{"compound": "TaPd2Ni", "space_group": "P4/mmm", "system": "-1.2% biaxial strain in the (001) plane", "method": "EAM (force field)", "remark": "doubtful: it relaxed to a cell whose proportions differ from the given one's by over 8%", "strain energy [meV atom⁻¹]": 4.221, "average in-plane normal stress (+ tensile, − compressive) [GPa]": -3.963}
{"compound": "orthorhombic molybdenum diphosphide", "space_group": "#36", "system": "+2.25% shear strain between [001] and [010]", "method": "MACE-MPA-0 (machine-learned potential)", "strain energy [meV atom⁻¹]": 2.832, "tangential stress [GPa]": 2.814}
{"compound": "orthorhombic K2MgH3F", "space_group": "#71", "system": "+1% biaxial strain in the (001) plane", "method": "PET-MAD-S 1.6 (machine-learned potential)", "strain energy [meV atom⁻¹]": 0.689, "average in-plane normal stress (+ tensile, − compressive) [GPa]": 0.701}
{"compound": "orthorhombic Si2CN4", "space_group": "#41", "system": "-1.2% uniaxial strain along [100]", "method": "PET-MAD-S 1.6 (machine-learned potential)", "strain energy [meV atom⁻¹]": 0.775, "applied uniaxial stress (σ > 0 for tension) [GPa]": -1.631}
{"compound": "monoclinic Co2NiSi3P6", "space_group": "#5", "system": "-2.4% biaxial strain in the (010) plane", "method": "DFT-HSE06", "strain energy [meV atom⁻¹]": 9.356, "average in-plane normal stress (+ tensile, − compressive) [GPa]": -3.789}
{"compound": "rhombohedral antimony(III) telluride", "system": "+1.6% uniaxial strain along [1-100]", "method": "SCAN+rVV10", "strain energy [meV atom⁻¹]": 1.308, "applied uniaxial stress (σ > 0 for tension) [GPa]": 0.840}
{"compound": "LiZrPtIn", "space_group": "F-43m", "system": "+2% biaxial strain in the (001) plane", "method": "DFT-PBEsol", "strain energy [meV atom⁻¹]": 7.146, "average in-plane normal stress (+ tensile, − compressive) [GPa]": 3.432}
{"compound": "monoclinic Hf2TiS5Se", "space_group": "#8", "system": "+4.5% uniaxial strain along [100]", "method": "r²SCAN+D3(BJ)", "strain energy [meV atom⁻¹]": 3.280, "applied uniaxial stress (σ > 0 for tension) [GPa]": 0.947}